Simulation summary

Q: What does r2SCAN+rVV10 give for AgI2Li (space group P3m1)?
A: The electron effective mass is 0.27 m0.

Q: What does r2SCAN+U+rVV10 give for Cl3FeNa (space group P2_1/m)?
A: The electron effective mass is 16.00 m0.

Q: What does DFT-r2SCAN give for Cs2Ca(SeO3)2 (space group R-3m)?
A: The electron effective mass is 2.30 m0.

Task: estimate the r2SCAN+rVV10 result for ordered GdOI0.5Br0.5 (space group P4mm).
Answer: electron effective mass 5.00 m0

Task: estimate the r2SCAN+U+rVV10 result for Cl5MgMnRb (space group C2/c).
Answer: electron effective mass 2.80 m0

Task: estimate the DFT-r2SCAN result for BaZnIrO5 (space group C2/c).
Answer: electron effective mass 1.70 m0

Q: What does r2SCAN+rVV10 give for N2O2Pt (space group R-3m)?
A: The electron effective mass is 3.80 m0.

Q: What does r2SCAN+rVV10 give for As4Cd2Sn (space group Pnma)?
A: The electron effective mass is 0.20 m0.

Task: estimate the r2SCAN+rVV10 result for Ca3SbP (space group C2/m).
Answer: electron effective mass 0.59 m0

Q: What does r2SCAN+U give for BaFe4InO7 (space group P2_1)?
A: The electron effective mass is 0.40 m0.

Q: What does DFT-r2SCAN give for BaCO3 (space group C2/c)?
A: The electron effective mass is 0.91 m0.

Task: estimate the r2SCAN+rVV10 result for Ba6P3Br2Cl (space group P-3m1).
Answer: electron effective mass 0.48 m0

Task: estimate the DFT-r2SCAN result for cubic perovskite AlNdO3 (space group Pm-3m).
Answer: electron effective mass 0.42 m0

Q: What does r2SCAN+U give for Cs2F12Ni3Pd (space group R-3m)?
A: The electron effective mass is 7.70 m0.

Q: What does r2SCAN+rVV10 give for PtSSe (space group P2_1/m)?
A: The electron effective mass is 0.29 m0.

Q: What does r2SCAN+U+rVV10 give for Cl8K3Na3V (space group R-3m)?
A: The electron effective mass is 1.80 m0.